DFT results

## Ir2Ga in P2/m
DFT (r2SCAN) results
mean atomic volume: 14.1 A^3/atom

## tetragonal Zr2O2SeS in #129, hydrogen interstitial
r²SCAN+rVV10, against HSE06's band edges results
distance of the deepest charge transition level from the closer band edge: 0.14 eV
donor depth below Ec: 0.14 eV
acceptor level above the VBM: 1.53 eV
E_f(H_i⁺, EF = E_VBM): 0.19 eV

## IrCu3 in Pnma, (010) surface, slab: large
BEEF-vdW, on RPBE's structures results
adsorption energy ΔE_ads of H2O calculated with the BEEF-vdW functional: -0.26 eV
adsorption energy ΔE_ads of NH3 calculated with the BEEF-vdW functional: -0.59 eV
H2O adsorption energy minus NH3 adsorption energy using the BEEF-vdW functional: 0.33 eV

## BeAl2SiO6 in Cmcm, (110) surface
DFT (r2SCAN) results
surface energy γ: 1.26 J m⁻²

## NaLi2In4Rh5F30 in P-3
DFT (r2SCAN) results
mean atomic volume: 12.5 A^3/atom

## cubic Bi2MgS4 in #227
the Wannier-Mott model (on r²SCAN's masses and permittivity) results
remark: by the Wannier-Mott model
computed exciton binding energy included in the optical gap: 0.08 eV

## Li6Cd2ZnSi3Se12 in Pmn21
hybrid DFT (HSE06) results
computed VBM–CBM gap: 3.03 eV

## monoclinic Cs7LiPt4Br8Cl16 in #3
HSEsol results
total magnetic moment per atom: 0.00 μ_B/atom

## Ti2P3 in R-3m, (0001) surface, slab: large
the study of adsorption in BEEF-vdW (on RPBE's structures) results
BEEF-vdW ensemble standard deviation of the CO adsorption energy: 0.18 eV

## cubic Gd2NH3 in #224
hybrid DFT (HSE06) results
computed direct band gap: 0.63 eV
computed Eg^SOC: 0.55 eV

## orthorhombic WReB4 in #51
DFT (r2SCAN) results
total magnetic moment per atom: 0.00 μ_B/atom

## trigonal Li2HfNb6O11 in #164, (10-10) slab
DFT (r2SCAN) results
surface energy γ: 1.42 J m⁻²

## Na20CoMo9O40 in I-4
r²SCAN+U results
mean atomic volume: 13.2 A^3/atom

## tetragonal Fe2PdCu in #99, (101) slab
DFT (r2SCAN) results
surface energy γ: 1.95 J m⁻²

## Ni5Pt3O12 in R3c
r²SCAN+U results
heat of formation: -0.92 eV/atom

## triclinic Ca18HfSn11O42 in #1, (010) slab
DFT (r2SCAN) results
surface energy γ: 1.31 J m⁻²

## β1-Cu3Al, isolated Cd impurity
DFT (r2SCAN) results
Al-site substitutional solution enthalpy of Cd: 0.57 eV
heat of solution of cadmium on the aluminum sublattice at the solubility limit: 0.57 eV
relaxation volume of Cd on the Al site: 6.0 Å^3

## KVF6 in R-3
DFT (r2SCAN) results
volumetric mass density: 3.04 g/cm3
E_hull (compound itself excluded from the hull): -114 meV/atom
atomisation energy per atom: 4.42 eV/atom

## trigonal Cs3Y6Sb2AsTe6 in #162, (2-1-12) slab
r²SCAN+rVV10 results
surface energy γ: 0.45 J m⁻²

## SnCl4 in P21/c, (23-2) surface
r²SCAN+rVV10 results
surface energy γ: 0.10 J m⁻²

## cubic Ca6Sc4Mg19 in #216
DFT (r2SCAN) results
heat of formation: -0.01 eV/atom

## orthorhombic BiAuO2 in #62
DFT (r2SCAN) results
total magnetic moment per atom: 0.00 μ_B/atom

## trigonal GaTe3 in #164
r²SCAN+D4 results
mean atomic volume: 32.4 A^3/atom

## orthorhombic Mg4TiN4 in #63, (110) slab
DFT (r2SCAN) results
ionization potential (IP): 3.55 eV

## tetragonal NdHTe in #129
r²SCAN+rVV10 results
compression modulus: 66 GPa

## rhombohedral KYTe2 in #166, start: r²SCAN
GW (G0W0@r²SCAN) results
computed VBM–CBM gap: 2.64 eV

## tetragonal TiP2 in #140, (110) slab
DFT (r2SCAN) results
work function φ: 5.40 eV

## triclinic Sr16Ti6IrNbO32 in #2
r²SCANh results
total magnetic moment per atom: 0.00 μ_B/atom

## orthorhombic Ni4CuGa3 in #65
DFT (r2SCAN) results
total magnetic moment per atom: 0.00 μ_B/atom

## monoclinic Be2GeSiAs4 in #7
r²SCAN+rVV10 results
shear modulus G: 61 GPa
modulus of elasticity: 147 GPa

## cubic Nb16Co16AlGe12Si3 in #217
DFT (r2SCAN) results
volumetric mass density: 7.81 g/cm3
E_hull (compound itself excluded from the hull): 38 meV/atom
atomisation energy per atom: 5.56 eV/atom
electronic density of states at the Fermi level N(EF): 0.27 per eV per atom

## SrThO3 in R3c
DFT (r2SCAN) results
heat of formation: -3.62 eV/atom